Computed values

formula  space group  system  method  remark  result
[Fe(C$_4$H$_5$O$_6$)(H$_2$O)$_4$]+ (solvent: water)  -  octahedral, quintet, ligand bound by 1 alcohol OH and 1 carboxyl O, protonated at alcohol O, carboxyl O and coordinated alcohol O; ligand, in any protonation state: L-tartrate  ωB97M-V/SMD//B3LYP-D4 with no outer waters  -  IAO partial charge of Fe 1.43 e; q$_{IAO}$(L-tartrate) -0.72 e; IAO charge per coordinated H2O (avg.) 0.07 e; IAO charge on the most positive H 0.436 e; N$_α$ − N$_β$ on Fe 3.79
Si$_3$H$_8$* → SiH$_3$SiHSiH$_3$* + H* on Br-precovered, Si-terminated NbSi$_2$(10-12) (6.5 Br/nm²)  -  cell cross-section 1.53 nm^2  RPBE//rev-vdW-DF2  the surface itself rearranges; the layer rearranges into a higher form than its reference, and a lower one may exist; the barrier may be far too high, as the top wasn't joined to the reactant; getting through the layer probably has a higher barrier; no saddle, as the path falls straight to the products  maximum energy along the proposed reaction path, relative to the gas-phase reactant 2.27 eV
beta-trisilicon tetranitride  -  boron-hafnium pair (B$_{Si}$–Hf$_{Si}$), charge 0, spin 1/2, about Cs symmetry, nucleus: N with 3 Si at 1.75 to 1.76 Å, 2.82 Å from the atom with the most spin, mean of 2 alike  PBEsol on HSE06 geometries  -  ¹⁴N isotropic hyperfine coupling constant 4.26 MHz; nitrogen-14 anisotropic hyperfine parameter (A∥ − a)/2 4.38 MHz; ¹⁴N nuclear quadrupole coupling constant -1.28 MHz; Voronoi spin population of the atom 0.083 electrons
CH3 adsorbed on Al-terminated θ-CuAl2(001) precovered with 3.8 (Cp) per nm²  -  cell cross-section 1.83 nm^2  r2SCAN+rVV10//rev-vdW-DF2  the same calculation in rev-vdW-DF2 missed its lab check on clean surfaces; the surface itself rearranges; the search may have missed a lower arrangement of the layer; the clean surface's cell may differ in width  E$_{ads}$ − E$_{ads}$(clean surface), positive if weaker 0.47 eV
Al$_3$Sc (scandium trialuminide)  Pm-3m  zirconium diffusing by the vacancy mechanism, initial configuration Zr on Al site plus V(Al), ground-state pair has Zr shifted to the Sc site  RPBE on r2SCAN geometries  not checked against measurements; an upper bound; activation energies built on it missed their lab check  activation energy for migration in three dimensions 1.47 eV; highest transition-state energy among the impurity hops, referenced to the ground-state impurity–vacancy complex 0.89 eV
4H-carborundum  P6$_3$mc  lithium-on-carbon substitution (Li$_{C}$), 4H, C k site, +3 charge state, off-center Li, resembling a vacancy–interstitial pair  PBEsol (partly with r2SCAN force constants) + T-matrix  not checked against measurements; the defect's scattering is probably a little low; a charged defect's resonance can depend on the cell's size; from a small supercell, whose images affect the defect strongly  lowest frequency of resonant phonon scattering, identified from phase shifts, sharp or broad 3.2 THz
SiO$_2$ on (1-100) 4H-SiC  -  added Si atom (bonded to 1 O at 1.65 Å and 3 Si at 2.23 to 2.25 Å; 0.2 Å into the amorphous SiO2 from the interface) at Si on C's site (charge 0; 0.2 Å into the amorphous SiO2 from the interface) in a stack  HSE06 ΔSCF  atoms' shifts narrowly missed their lab check; one small model of the interface; the frozen core made Si's shifts 12% too large in test molecules; includes this model's interface dipole  Si 2p binding energy minus its average over interior sites of the 4H-SiC without the defect -1.17 eV
protonolysis reaction SiH$_2$IOCH$_3$(g) + CH$_3$OH(g) → SiH$_2$(OCH$_3$)$_2$(g) + HI(g)  -  -  ωB97X-D3(BJ)  -  reaction entropy change ΔS at 298 K and a pressure of 1 bar -22.5 J/(mol K); zero-point vibrational energy contribution to the heat of reaction -11.1 kJ mol⁻¹
freestanding ZrO$_2$ membrane with (100) faces and 6 cation layers, derived from the polar oIII polymorph (Pca2_1)  -  polar along c, 1×2 lateral cell, bare faces, 1 Y for Zr with 1 H at interstitial sites per 51 Å², at the first subsurface cation layer  r2SCAN+rVV10  this method missed its lab check; the doped film is only metastable; includes a move of the H to the surface; the doped film is only metastable with the dopants in the middle  segregation energy of Y dopants from mid-film sites (negative if energetically favourable) -1.044 eV per Y
ZnF$_2$(110) surface  -  reaction Zn* + 2 F* + N2H4(g) → Zn vacancy + ZnF2(N2H4)(g) at a top Zn atom (originally bonded to 5 F), 1.65 nm^2 surface supercell  ωB97M-V//r2SCAN+rVV10  not checked against measurements  energy of the overall reaction per atom removed 2.81 eV
HfO2  Pca21  Al on Hf's site next to N on O's site, charge -1, spin 1/2, on the O site with 3 Hf at a mean 2.10 Å, about C1 symmetry, nucleus: O with 3 Hf at 2.02 to 2.10 Å, 2.9 Å from the atom with the most spin  PBEsol on HSE06 geometries  the electron may be partly the host's own  ¹⁷O isotropic hyperfine coupling constant -5.79 MHz; axial component of the ¹⁷O hyperfine tensor, (A∥ − A$_{iso}$)/2 -3.17 MHz; Voronoi spin population of the atom 0.020 electrons
amorphous oxide of Ga and Zn in the atomic ratio 5:1  -  Ga atom (bonded to 4 O; to 5 O without the defect; 3.95 Å from the defect) at an O vacancy (charge 0; the missing O was bonded to 2 Ga and 1 Zn; nearest metals Ga at 1.3 Å, Zn at 1.8 Å, Ga at 2.4 Å, Ga at 2.9 Å and Zn at 3.5 Å)  r2SCAN  such values missed their lab check; a learned potential made the glass  ⁷¹Ga C_Q 36.9 MHz; asymmetry parameter η of the electric field gradient tensor 0.51